Calculated properties

r2SCAN predicts that MnSe (I-4m2, #119) has a lattice constant a of 4.156 angstrom and a c lattice constant of 5.773 angstrom. r2SCAN predicts that Hg substituting for Al (site 1 of 3) in InGa4Al3As8 (Pm) (1 in 6) has a lattice constant a of 6.988 angstrom, a b lattice parameter of 4.064 angstrom, a c lattice constant of 13.59 angstrom, a mean distance between the dopant and its 4 nearest neighbours of 2.594 angstrom and a change in average atomic volume of 1.182 %. r2SCAN gives Hf substituting for Y in YWN3 (P21/m) (1 in 8) a lattice constant a of 5.658 angstrom, a b lattice parameter of 3.597 angstrom, a c lattice constant of 7.855 angstrom, a mean distance between the dopant and its 6 nearest neighbours of 2.224 angstrom and a change in average atomic volume of -2.255 %. PBEsol gives SmTlSe2 (R-3m, #166) a lattice constant a of 4.238 angstrom, a c lattice constant of 22.20 angstrom, a volumetric mass density of 7.396 g/cm^3, a mean distance to the closest neighbouring atom of 2.992 angstrom and an avg. distance from Tl to its 6 NNs of 3.241 angstrom. Experimentally, SmTlSe2 (R-3m) has a = 4.27, c = 23.1 Å (α-NaFeO2 type). Experimentally, SmTlSe2 (monoclinic) has a density of 6.94 g/cm³ (X-ray). r2SCAN predicts that Cd replacing Ag (Cd_Ag) in Ca2AgAl7 (P-4m2, #115) (1 in every 4 substituted) has a lattice constant a of 4.278 angstrom, a c lattice constant of 11.42 angstrom, a mean distance between the dopant and its 4 nearest neighbours of 2.714 angstrom and a change in average atomic volume of 0.737 %. r2SCAN predicts that ZnAl5S8 (F-43m) has a lattice constant a of 10.02 angstrom. PBEsol gives Ti3TaRu3Co (P4mm, #99) a lattice constant a of 3.046 angstrom and a c lattice constant of 12.19 angstrom. r2SCAN gives ZrGe2N4 (R3m) a lattice constant a of 6.035 angstrom and a c lattice constant of 15.17 angstrom.